MACE-MPA-0 (machine-learned potential) predicts that cubic AlBTi3 (Pm-3m) has a formation energy of -0.40 eV/atom. PBE+D3(BJ) gives trigonal Mo2S3Se (P-3m1) (ordering with P-3m1 symmetry, 20% of pairs unlike) a formation energy of -0.92 eV/atom. PET-MAD-S 1.6+D3(BJ) (machine-learned potential) gives Mg7S4Se3 (R3m) a formation energy of -1.61 eV/atom. GGA-PBE predicts that rhombohedral MoS8Sn3 (R-3m) has a formation energy of -0.38 eV/atom. AM05 predicts that Ga3Al2Sb3As2 (R3m) has a formation energy of -0.20 eV/atom. revPBE predicts that orthorhombic AlBNSb (Pmm2) (remark: doubtful: it includes the strain energy of another functional's geometry) has a formation energy of 0.10 eV/atom. MACE-MPA-0+D3(BJ) (machine-learned potential) gives orthorhombic NbO7Y3 (Cmmm) a formation energy of -3.47 eV/atom. r²SCAN predicts that tetragonal AsCa4Sb (I4mm) has a formation energy of -1.08 eV/atom. DFT-LDA gives trigonal Ag2MgSnY2 (P3m1) a formation energy of -0.41 eV/atom. GGA-PBE predicts that B2NSb (R3m) (remark: doubtful: it includes the strain energy of another functional's geometry) has a formation energy of 0.79 eV/atom. GGA-PBEsol predicts that monoclinic Co3Ge2PdSi2 (Pm) has a formation energy of -0.46 eV/atom. MACE-MPA-0 (machine-learned potential) gives tetragonal B3InP4 (P-4m2) a formation energy of -0.16 eV/atom. GGA-PBEsol predicts that Ga2In3As5 (R3m) has a formation energy of -0.21 eV/atom. GGA-PBEsol gives tetragonal AlFe6N2P (I-42m) a formation energy of -0.40 eV/atom. r²SCAN gives trigonal S4SnW (P-3m1) (remark: doubtful: it includes the strain energy of another functional's geometry) a formation energy of -0.45 eV/atom. SevenNet-l3i5 (machine-learned potential) predicts that rhombohedral AlGaIn2O6 (R3) has a formation energy of -1.95 eV/atom. PET-MAD-S 1.6 (machine-learned potential) predicts that tetragonal N8PbSi5 (I-4) has a formation energy of -0.72 eV/atom. GGA-PBEsol predicts that tetragonal Nb4Ni3P8 (P-4m2) (remark: doubtful: it includes the strain energy of another functional's geometry) has a formation energy of -0.71 eV/atom. PET-OMat-S (machine-learned potential) predicts that rhombohedral C3Ru4Si (R3) has a formation energy of 0.41 eV/atom. PET-OMat-S+D3(BJ) (machine-learned potential) gives tetragonal Al6GaP7 (I-4m2) a formation energy of -0.55 eV/atom. DFT-LDA predicts that hexagonal La4NiOS6 (P63mc) (remark: doubtful: it includes the strain energy of another functional's geometry) has a formation energy of -2.17 eV/atom. PET-MAD-S 1.6 (machine-learned potential) predicts that trigonal AlAsInP (P3m1) has a formation energy of -0.50 eV/atom. SevenNet-0 (machine-learned potential) gives CuInSe2 (P63/mmc) a formation energy of -0.26 eV/atom. In the lab, CuInSe2 (I-42d) shows a formation enthalpy of -200 kJ/mol. AM05 gives rhombohedral GeMg2O6Sn (R3) a formation energy of -2.04 eV/atom. PBE+D3(BJ) gives MgCdZn2O4 (P3m1) (remark: doubtful: it includes the strain energy of another functional's geometry) a formation energy of -1.75 eV/atom. PET-OMAD-S (machine-learned potential) gives hexagonal MoSe4W (P-6m2) (remark: doubtful: it includes the strain energy of another functional's geometry) a formation energy of -0.65 eV/atom. GGA-PBEsol gives trigonal Ge4Si3Sn (P3m1) a formation energy of 0.06 eV/atom. GGA-PBE predicts that rhombohedral MgP2Si (R-3m) has a formation energy of -0.19 eV/atom. DFT-LDA gives AlB2N3 (P3m1) (remark: doubtful: it includes the strain energy of another functional's geometry) a formation energy of -0.98 eV/atom. GGA-PBE predicts that trigonal C4Hf5Ti3 (P3m1) has a formation energy of -0.63 eV/atom. GGA-PBEsol predicts that hexagonal CuPt (P-6m2) has a formation energy of -0.13 eV/atom. r²SCAN predicts that monoclinic IrNi6PtSi8 (Pm) (remark: doubtful: it includes the strain energy of another functional's geometry) has a formation energy of -0.53 eV/atom.